Calculated properties

crystal, symmetry, system, method, remark, Mo local moment for q = -1 (PAW sphere) [μB]
PbZrO3, Pbam, Mo on Zr's site, r²SCAN, the spin is unsure, 2.42